When the (10-11) surface plane of Fe-Co compound Fe4Co (R-3m) (t_film = 8.3 Å) is calculated with DFT (PBE) (remark: doubtful), the work function is 4.31 eV.